{"formula": "CoNb2O6", "sg": "Pbcn", "case": "at 600 K", "xc": "r2SCAN+U", "phonon frequency at which cumulative κ_lat reaches 50% of the total [cm-1]": 70, "phonon frequency at which cumulative κ_lat reaches 90% of the total [cm-1]": 226}
{"formula": "NiGa(BO3)2", "sg": "P-1", "case": "temp. 300 K", "xc": "r2SCAN+U", "phonon frequency at which cumulative κ_lat reaches 50% of the total [cm-1]": 112, "phonon frequency at which cumulative κ_lat reaches 90% of the total [cm-1]": 279}
{"formula": "pyrite iron(II) disulfide", "case": "temp. 600 K", "xc": "DFT (r2SCAN)", "phonon frequency at which cumulative κ_lat reaches 50% of the total [cm-1]": 180, "phonon frequency at which cumulative κ_lat reaches 90% of the total [cm-1]": 311}
{"formula": "cubic perovskite rubidium nickel fluoride", "case": "temp. 300 K", "xc": "r2SCAN+U", "phonon frequency at which cumulative κ_lat reaches 50% of the total [cm-1]": 78, "phonon frequency at which cumulative κ_lat reaches 90% of the total [cm-1]": 226}
{"formula": "defect chalcopyrite mercury gallium selenide", "case": "temp. 300 K", "xc": "r2SCAN+rVV10", "phonon frequency at which cumulative κ_lat reaches 50% of the total [cm-1]": 22, "phonon frequency at which cumulative κ_lat reaches 90% of the total [cm-1]": 69}
{"formula": "Ba2SnTe2S2", "sg": "P21/m", "case": "temp. 600 K", "xc": "r2SCAN+rVV10", "phonon frequency at which cumulative κ_lat reaches 50% of the total [cm-1]": 25, "phonon frequency at which cumulative κ_lat reaches 90% of the total [cm-1]": 94}
{"formula": "AgZnTe2", "sg": "I-42d", "case": "temp. 300 K", "xc": "r2SCAN+rVV10", "phonon frequency at which cumulative κ_lat reaches 50% of the total [cm-1]": 23, "phonon frequency at which cumulative κ_lat reaches 90% of the total [cm-1]": 74}
{"formula": "GdScS3", "sg": "Pnma", "case": "temp. 300 K", "xc": "DFT (r2SCAN)", "phonon frequency at which cumulative κ_lat reaches 50% of the total [cm-1]": 46, "phonon frequency at which cumulative κ_lat reaches 90% of the total [cm-1]": 224}
{"formula": "BaP3", "sg": "C2/m", "case": "at 600 K", "xc": "DFT (r2SCAN)", "phonon frequency at which cumulative κ_lat reaches 50% of the total [cm-1]": 44, "phonon frequency at which cumulative κ_lat reaches 90% of the total [cm-1]": 97}
{"formula": "BaSnSi2O6", "sg": "Cmcm", "case": "temp. 600 K", "xc": "DFT (r2SCAN)", "phonon frequency at which cumulative κ_lat reaches 50% of the total [cm-1]": 58, "phonon frequency at which cumulative κ_lat reaches 90% of the total [cm-1]": 591}
{"formula": "ordered Ga0.875Al0.125P", "sg": "F-43m", "case": "temp. 300 K", "xc": "DFT (r2SCAN)", "phonon frequency at which cumulative κ_lat reaches 50% of the total [cm-1]": 54, "phonon frequency at which cumulative κ_lat reaches 90% of the total [cm-1]": 100}
{"formula": "α-tin monoselenide", "case": "temp. 300 K", "xc": "r2SCAN+rVV10", "phonon frequency at which cumulative κ_lat reaches 50% of the total [cm-1]": 39, "phonon frequency at which cumulative κ_lat reaches 90% of the total [cm-1]": 132}
{"formula": "monoclinic sodium antimony disulfide", "case": "temp. 300 K", "xc": "DFT (r2SCAN)", "phonon frequency at which cumulative κ_lat reaches 50% of the total [cm-1]": 37, "phonon frequency at which cumulative κ_lat reaches 90% of the total [cm-1]": 164}
{"formula": "Ca3Si9B36C", "sg": "R3m", "case": "temp. 300 K", "xc": "DFT (r2SCAN)", "phonon frequency at which cumulative κ_lat reaches 50% of the total [cm-1]": 104, "phonon frequency at which cumulative κ_lat reaches 90% of the total [cm-1]": 239}
{"formula": "Si2Se", "sg": "Cmcm", "case": "temp. 300 K", "xc": "r2SCAN+rVV10", "phonon frequency at which cumulative κ_lat reaches 50% of the total [cm-1]": 87, "phonon frequency at which cumulative κ_lat reaches 90% of the total [cm-1]": 186}
{"formula": "BaIn2Te2S2", "sg": "Cccm", "case": "temp. 300 K", "xc": "r2SCAN+rVV10", "phonon frequency at which cumulative κ_lat reaches 50% of the total [cm-1]": 31, "phonon frequency at which cumulative κ_lat reaches 90% of the total [cm-1]": 99}